compound; space group; system; functional; remark; result
cubic PRhS; P213; -; hybrid DFT (HSE06); -; calculated minimum direct band gap 2.46 eV
cubic Li3NaO12Ta4; Im-3; -; r2SCAN+rVV10; -; net spin moment 0.00 μB/atom
Na2SrTa2O7; I4/mmm; -; hybrid DFT (HSE06); -; calculated bandgap energy 3.61 eV
rhombohedral C2F2Hf2Ti; R-3m; -; r2SCAN+rVV10; -; enthalpy of formation -2.04 eV atom⁻¹
trigonal Al4C4Hf; P-3m1; -; PBEsol, Reuss's bound at 300 K; -; B_R (300 K, PBEsol) 177.3 GPa
hexagonal CsScSn; P63/mmc; -; DFT (r2SCAN); -; volume per atom 45.1 A^3/atom
orthorhombic Al5AsO9; Cmc21; -; an optimally tuned hybrid (PBE-based, with a spin-orbit correction); -; calculated smallest vertical gap minus fundamental gap at the optimally tuned hybrid level 0.11 eV
monoclinic HfI4Li4Te2; P2/m; -; DFT (r2SCAN); -; volume per atom 29.1 A^3/atom
tetragonal BaO4SiZn; I-4; -; DFT (r2SCAN); -; "ε_∞ 2.97; lowest zone-center optical phonon frequency 119 cm^-1; highest optical phonon frequency for q → 0 including the nonanalytic term 983 cm^-1; mean polar phonon frequency 172 cm^-1"
triclinic BiHLa6O13Se4; P1; -; DFT (r2SCAN); -; "calculated density 5.95 g/cm³; crystal binding energy relative to isolated atoms 5.57 eV atom⁻¹"
monoclinic NaSbTe2; C2/c; -; DFT (r2SCAN); -; net spin moment 0.00 μB/atom
rhombohedral Ba2O6SbTa; R3; -; DFT (r2SCAN); -; volume per atom 16.2 A^3/atom
monoclinic BiCaClO2; P21/m; -; HSE06, of the electrons alone, at long wavelengths; -; "refractive index anisotropy (Δn) 0.138; index of refraction (n) 1.894"
KCdSb; P213; -; DFT (r2SCAN); -; "calculated density 4.14 g/cm³; decomposition energy (negative if stable) 76 meV/atom; crystal binding energy relative to isolated atoms 1.94 eV atom⁻¹"
cubic AlPPt; F-43m; -; DFT (r2SCAN); -; "solar-weighted absorptance of a planar surface 56 %; plasmonic figure of merit −ε′/ε″ at 532 nm 0.00; reflectance (532 nm) 34 %; daylight transmittance at a film thickness of 10 nm 44 %"
Cs2SiP2; Ibam; -; r2SCAN, of the electrons alone, at long wavelengths; -; "refractive index anisotropy (Δn) 0.443; index of refraction (n) 2.282"
rhombohedral Al2S4Zn; R-3m; gap: HSE06, wavelength: 589, thickness: 500; r2SCAN with independent particles and HSE06's gap, where absorption reaches 1 per μm; by direct transitions alone, 1.19 eV above the indirect gap; optical absorption edge taken at α = 1 μm⁻¹ 3.66 eV
rhombohedral Ca3Hg2I6; R-3m; -; DFT (r2SCAN); -; "conduction-band density of states effective mass 3.04 mₑ; effective electron mass m_n* in the direction of lowest mass 1.00 mₑ; vertical energy gap from the conduction band edge to the next band up 0.17 eV; hole density-of-states effective mass 10.67 mₑ; hole effective mass in the lightest direction 5.39 mₑ; VB1–VB2 splitting at the VBM 1.51 eV"
trigonal Ag5GaO2; P-3m1; -; DFT (r2SCAN); -; enthalpy of formation -0.69 eV atom⁻¹
cubic GeIr4Mg3; Im-3m; -; PBEsol, at 300 K with vibrations; -; V(300 K) from PBEsol including phonons 14.32 A^3/atom
tetragonal Cs3Ga8Sn; I-4m2; -; PBEsol with the coupling to phonons; -; electronic heat capacity coefficient γ_el 21.30 mJ/(mol K²)
monoclinic IIn2LiSe3; Cm; -; r2SCAN+rVV10; -; volume per atom 29.6 A^3/atom
trigonal As4Ca2Sn2Th; P-3m1; -; r2SCAN+rVV10; -; volume per atom 26.5 A^3/atom
trigonal Be2P2Sc; P-3m1; -; DFT (r2SCAN); -; calculated bandgap energy 0.00 eV
Ruddlesden-Popper Sr2TiO4; I4/mmm; -; a calculation of effective masses (r2SCAN on HSE06's structure, without spin-orbit coupling); -; "⟨m_h*⟩ (r²SCAN) 1.74 mₑ; conduction-band density of states effective mass 1.94 mₑ; effective electron mass m_n* in the direction of lowest mass 0.45 mₑ; vertical energy gap from the conduction band edge to the next band up 0.88 eV; hole density-of-states effective mass 3.57 mₑ; hole effective mass in the lightest direction 1.02 mₑ"
orthorhombic Au2O4Pd; Cmmm; temperature: 300; Boltzmann equation in PET-OMAD, on a structure that the potential relaxed and DFT didn't; -; "isotropic average of the lattice thermal conductivity κ_l at 300 K from MLP-based BTE calculations 40.81 W m-1 K-1; lattice contribution to the thermal conductivity at 300 K, maximum over all directions (Boltzmann transport, machine-learnt potential) 88.57 W m-1 K-1; κ_L along the lowest-κ direction at 300 K (MLIP, BTE) 10.06 W m-1 K-1; lattice thermal conductivity anisotropy ratio κ_max/κ_min at 300 K (BTE, machine-learned potential) 8.80; average isotopically pure lattice thermal conductivity at 300 K (BTE, machine-learning potential) 41.81 W m-1 K-1; phonon ⟨Γ/ω⟩ at 300 K (MLIP, BTE) 0.6 %"
tetragonal Be2LaN2; I41/amd; -; DFT (r2SCAN); -; net spin moment 0.00 μB/atom
orthorhombic HfO5Y2; Cmcm; -; hybrid DFT (HSE06); -; enthalpy of formation -3.69 eV atom⁻¹
hexagonal Hf3Sc2Si3; P63/mcm; -; DFT (r2SCAN); -; volume per atom 18.5 A^3/atom
monoclinic BaNbO6Ta; P2/m; -; DFT (r2SCAN); -; enthalpy of formation -3.20 eV atom⁻¹
Pd2AlI; I4/mmm; -; rev-vdW-DF2; -; "calculated density 7.17 g/cm³; decomposition energy (negative if stable) 74 meV/atom; density of states at the Fermi level 0.18 per eV per atom"
monoclinic CLiSeY; C2/m; -; rev-vdW-DF2; -; net spin moment 0.00 μB/atom